Calculated properties

Within optB88-vdW//rev-vdW-DF2, Al(CH3)2F* dissociation to Al(CH3)2* + F* at the (211) surface of rhodium (remark: this method puts whole depositions too far uphill) is found to have an energy change of the surface reaction, each species adsorbed on its own of 0.79 eV.
polar orthorhombic (Pca21) ZrO2 with Ti on 18.8% of the cation sites (stress-free, one quasi-random Zr26Ti6O64 cell, single domain, axis 1 the long one and 3 along the polarization as counted from fluorite) was studied in HSE06 (remark: not checked against measurements; functionals disagree widely), where its stress-form piezoelectric constant (e33) equals -2.20 C/m2.
P on Si's site next to interstitial H in alpha-quartz SiO2 [P3221] (charge -1, spin 1/2, about C1 symmetry, nucleus: O with 1 Si at 1.59 Å and 1 P at 1.73 Å, 1.73 Å from the atom with the most spin) was studied in HSE06 (remark: this charge is never the stable one), where its spin-up minus spin-down p occupation in the atom's PAW sphere equals 0.065 electrons.
Within r2SCAN ΔSCF on r2SCAN+rVV10 geometries, a surface Ti atom (bonded to 5 N, and to C of the adsorbate; level with the adsorbate-free surface's top heavy atom) beside intact adsorbed 1,3-dimethylimidazol-2-ylidene on bare TiN(100) (coverage 0.86 per nm²) (remark: its lab check passed, but had no case like this; the hole is probably overscreened in this small cell) is found to have a Ti 2p3/2 binding energy shift relative to the substrate peak of 0.17 eV and a core-hole screening contribution to the Ti 2p3/2 BE shift relative to the substrate signal of -0.09 eV.
Within ωB97M-V//ωB97X-D3(BJ), Au(OH)(g) + e⁻ → Au(g) + OH⁻(g) (remark: not checked against measurements) is found to have an E_th (thermochemical, 0 K) of 0.61 eV.
Within RPBE, a Ti-for-Mo substitution in alpha-MoSi2 (remark: not checked against measurements) is found to have a lowest eigenvalue of the elastic dipole tensor (positive for lattice expansion) of 0.2 eV, a second-largest principal component of the elastic dipole tensor (positive if the defect expands the lattice) of 0.2 eV and a highest principal component of the elastic dipole tensor, P_max (positive for expansion of the host) of 6.2 eV.
Within r²SCAN, an unsupported Ø 0.94 nm nanowire with [2-1-10] axial orientation, made of Ru [P63/mmc] (14 atoms per repeat) (remark: not checked against measurements; magnetic here, unlike the bulk, perhaps spuriously) is found to have an energy per atom relative to the bulk crystal at 0 K of 1.183 eV per atom and an effective surface energy γ_eff at 0 K (excess energy per nominal area) of 3.30 J/m^2.
Within LDA, lanthanum- and antimony-doped TiO2 anatase (1 La and 1 Sb in place of titanium in 8 formula units) (lowest arrangement found, stress-free, space group P1, the ideal anatase cell's axes a ≤ b, single domain at 0 K and fixed strain) (remark: the same calculation in r2SCAN+rVV10 missed its lab check; the cell is polar, so this may be a frozen ferroelectric's response) is found to have a large-signal permittivity along b over ±1 MV/cm of 55.3, an induced polarization along b at 1 MV/cm (stiffer sense) of 4.52 μC/cm2, a b-axis energy storage density (ESD) at 1 MV/cm in the stiffer sense of 2.01 J/cm³, a b-axis polarization induced by a 1 MV/cm field of the softer polarity of 5.09 μC/cm2 and a W_st (1 MV/cm, E ∥ b, softer sense) of 2.28 J/cm³.
Within r2SCAN+rVV10, bare rutile TiO2(110) with atomic F adsorbed (coverage 0.87 per nm²) (remark: not checked against measurements; a self-trapped state could be lower; the gap nearly closes, so it's sensitive to the cell and method; depends on the slab's thickness) is found to have a ΔE_ads (negative means binding) of -2.51 eV and an E_ads (vs. ½ F2) of -1.65 eV.
A F-for-O substitution in alpha-Al2O3 (charge -1, F relaxed off the site, like an interstitial beside a vacancy, no free-carrier scattering, averaged over directions) was studied in PBEsol (partly with r2SCAN force constants) + T-matrix and Boltzmann transport (remark: the same calculation in r2SCAN missed its lab check on dopants that give free carriers; the defect's scattering is probably a little low), where its phonon thermal conductivity at 300 K and a defect density of 1 × 10¹⁷ cm⁻³ equals 36.4 W/mK, its k_L (300 K, defect conc. 1e18 cm⁻³) equals 36.2 W/mK, its phonon thermal conductivity at 300 K and a defect density of 1 × 10¹⁹ cm⁻³ equals 34.2 W/mK, its lattice heat conductivity for 1 × 10²⁰ defects per cubic centimetre at 300 K equals 24.4 W/mK and its 300 K lattice thermal conductivity at a defect density of 1E21 cm-3 equals 10.5 W/mK.
the gas-phase reaction GeH3(OiPr) → GeH3(OH) + propene was studied in transition-state theory on ωB97M(2)//PBE0-D3(BJ) (remark: not checked against measurements), where its log10 of the first-order rate coefficient at the high-pressure limit, in s⁻¹, at 200 °C equals -14.9, its log10 of the first-order rate coefficient at the high-pressure limit, in s⁻¹, at 300 °C equals -9.9 and its log10 of the first-order rate coefficient at the high-pressure limit, in s⁻¹, at 400 °C equals -6.4.
Within HSE06 (partly with r2SCAN force constants) + T-matrix and Boltzmann transport, a Sc-for-C substitution in 4H-SiC (4H polytype, hexagonal (h) C site, charge +1, Sc relaxed off the site, like an interstitial beside a vacancy, no free-carrier scattering, 1e20 defects/cm³, averaged over directions) (remark: the same calculation in r2SCAN missed its lab check on dopants that give free carriers; the defect's scattering is probably a little low; from a small supercell, whose images affect the defect strongly) is found to have a lattice thermal conductivity κ_L at 300 K for a boundary mean free path of 20 nm of 20.8 W/mK, a lattice thermal conductivity κ_L at 300 K for a boundary mean free path of 100 nm of 39.9 W/mK and a lattice thermal conductivity κ_L at 300 K for a boundary mean free path of 1000 nm of 77.1 W/mK.
Experimentally, Ti5Si3 (P63/mcm) has a work function of 3.71 eV. The (10-11) surface plane of Ti5Si3 [P63/mcm] (outer planes as cut: Ti2/Si/Ti/TiSi at depths of 0.0/0.6/0.7/1.0 Å) was studied in r2SCAN+rVV10//rev-vdW-DF2 (remark: not checked against measurements), where its E_vac − E_F equals 3.64 eV.
Within r²SCAN, a Zn atom (bonded to 4 O; 3.79 Å from the defect) at an O vacancy (charge 0; the missing O was bonded to 2 In and 1 Ga; nearest metals Ga at 1.2 Å, In at 1.8 Å, In at 2.6 Å, Ga at 3.3 Å and Zn at 3.6 Å) in InGaZnO4 in a low-density amorphous state at 5.53 g/cm³ (remark: not checked against measurements; a learned potential made the glass; with the core hole its sign may differ) is found to have an initial-state Zn 1s binding energy relative to the average for zinc in the defect-free film of 0.12 eV and an initial-state Zn 1s core-level binding energy shift relative to the same atom in the defect-free structure of -0.05 eV.
Within r²SCAN, O-deficient, Ga-doped monoclinic HfO2 (P21/c), 18.8% of cation sites holding Ga and 4.69% of O sites empty for charge neutrality (stress-free, one quasi-random Hf26Ga6O61 cell) (remark: not checked against measurements) is found to have a direction-averaged optical permittivity of 4.37.
Within ωB97X-D3(BJ), gaseous TaCl4(OAc)⁻ (doublet, anion of: (acetato)tetrachlorotantalum) is found to have a maximum Hirshfeld spin population ρ_s(Cl) of 0.06 and a Hirshfeld spin population on the acetato ligand of 0.06.